crystal & space group & case & theory & remark & isotropic ⁷⁵As hyperfine coupling a [MHz] & axial ⁷⁵As hyperfine coupling b (A∥ = a + 2b) [MHz] \\
\hline
zinc blende gallium(III) arsenide & - & complex of B replacing Ga and a vacant As site (B_Ga–Vac_As), charge 0, spin 1/2, about Cs symmetry, nucleus: As with 4 Ga at 2.45 to 2.46 Å, 5.87 Å from the atom with the most spin & r²SCAN on HSE06 geometries & this charge is never the stable one; the isotropic part lacks core polarization; in a test radical the isotropic part was over 25% off the all-electron value & 76.7 & 6.57 \\
rutile GeO2 & P42/mnm & As on Ge's site next to N on O's site, charge +1, spin 1/2, about Cs symmetry, nucleus: As with 5 O at 1.81 to 1.86 Å and 1 N at 1.88 Å, part of the defect, 1.88 Å from the atom with the most spin & DFT-HSE06 & the isotropic part lacks core polarization; in a test radical the isotropic part was over 25% off the all-electron value & -104 & -4.21 \\